We ran r²SCAN+rVV10 on Fm-3m CaF2(110) on Fm-3m Pd(110) (remark: an idealized interface; this method failed its lab check) and found that its high-frequency (clamped-ion) inverse interface capacitance is 1.4 m²/F and its interface contribution to EOT (frozen ions) is 0.5 Å.